Simulation summary

Within r²SCAN+rVV10, the reaction HfCpCl3 → Hf(C5H5)Cl2* + Cl* (HfCpCl3 = trichloro(cyclopentadienyl)hafnium) on a-Ta2O5 with a surface OH coverage of 4.7 per nm² (surface cell area 1.27 nm²) (remark: one patch of a glass that a learned potential made; the slab has a lower form) is found to have a length of the new Hf-O bond in the product of 1.97 Å and a length of the new Cl-Ta bond in the product of 2.53 Å.

Within GGA-PBEsol, Al-substituting S at the [001] symmetric tilt Σ5 (310) grain boundary in CsCl-type NiAl (solute coverage of one atom per 0.78 nm²) (remark: not checked against measurements; a lower, rearranged form isn't counted) is found to have a change in Griffith work of interfacial separation per solute atom (Rice-Wang, negative if embrittling), solute kept at the site where cleavage finds it of -0.86 eV.

An O atom (bonded to 1 In and 2 Ga; 2.85 Å from the defect) at an O vacancy holding two H (charge +2; as one H on metal and a hydroxyl; the missing O was bonded to 2 Ga and 2 Zn; nearest metals Ga at 1.8 Å, Ga at 1.9 Å, Zn at 2.6 Å, Zn at 3.4 Å and Zn at 3.6 Å) in a-InGaZnO4 (low density, 5.24 g/cc) was studied in HSE06 on r²SCAN geometries (remark: such values missed their lab check; a learned potential made the glass; includes a lasting rearrangement of the glass), where its ¹⁷O C_Q equals 5.85 MHz.

Within r²SCAN, slip by 1/2[1-10] on the (110) plane in germanium (Fd-3m) is found to have a magnitude of the slip vector of 4.014 Å.

Within r²SCAN+rVV10, Y_N in free-standing monolayer h-BN (remark: such values missed their lab check) is found to have a transition level ε(2+/+) measured from the VBM of -0.99 eV and a vacuum-referenced (+2/+1) charge transition level of -7.03 eV.

a symmetric Σ9(114) grain boundary with tilt axis [1-10] in FCC Ag was studied in LAK + Landauer transport (remark: the same calculation in r2SCAN missed its lab check; a lower structure may exist; may depend on the cell's size), where its specific resistance equals 0.102 fΩ m², its mean electron reflectance equals 8.18 % and its Landauer conductance divided by cross-sectional area equals 0.7993 ×10¹⁵ S/m².

Within DD-RSH-CAM, Nb_Te in alpha-tellurium dioxide is found to have a shortest Nb–O bond length, q = +1 of 1.75 Å, a Nb dopant offset from the lattice site at q = +1 of 0.24 Å, a shortest Nb–O bond length, q = -1 of 1.77 Å and a Nb dopant offset from the lattice site at q = -1 of 0.14 Å.

gaseous CuCp(PH3)⁺ (doublet, cation of: (cyclopentadienyl)(phosphine)copper) was studied in ωB97X-D3(BJ), where its Hirshfeld partial charge on copper equals 0.42 e, its cyclopentadienyl Hirshfeld charge q(Cp) equals 0.28 e, its net charge on coordinated phosphine from Hirshfeld population analysis equals 0.30 e, its Hirshfeld atomic spin population of copper equals 0.20, its Hirshfeld ρ_spin(Cp) equals 0.78 and its Hirshfeld spin population of the coordinated phosphine equals 0.02.

Within scalar-relativistic CCSD(T), a two-atom system of uncharged Li and Hf in free space (lowest-energy electronic solution found, head-on encounter, energy as ECM) (remark: not checked against measurements; lacks spin-orbit coupling, which matters here) is found to have a classical turning point at 1 eV of 1.922 Å, a classical turning point at 3 eV of 1.608 Å, a classical turning point at 10 eV of 1.275 Å, a classical turning point at 30 eV of 1.012 Å and a classical turning point at 100 eV of 0.741 Å.

Within PBEsol on r²SCAN+rVV10 geometries, rutile TiO2 codoped with 1 Zn_Ti and 2 F_O per 8 f.u. (most favorable arrangement found, cell and ions relaxed, space group C2/m, axes referred to ideal rutile, a ≤ b) (remark: this method missed its lab check) is found to have an optical dielectric constant along the a axis of 6.19, a bb component of the electronic dielectric tensor of 6.19 and a high-frequency dielectric constant along c of 7.37.

Within rev-vdW-DF2, the elementary step SiH2Cl2* + * → SiHCl2* + H* on NiSi2(111) with Si termination is found to have a Si–H distance in the transition state, breaking bond of 1.65 Å, an imaginary frequency of the transition state (magnitude, rigid slab) of 188 cm^-1, a q_ads(TS), net Bader charge of -0.29 e and a ΔZPE‡ (forward) of -0.09 eV.

the bcc Mo(110) / 28.3 O atoms per nm² / bcc W(110) junction (bottom-up layer order, up to 0.3% applied strain, close-packed rows parallel) was studied in r²SCAN + Landauer transport (remark: this method missed its lab check on sharp joins of pure metals; an idealized interface), where its spin-up areal resistance equals 127 fΩ m² and its RA_↓ equals 48.6 fΩ m².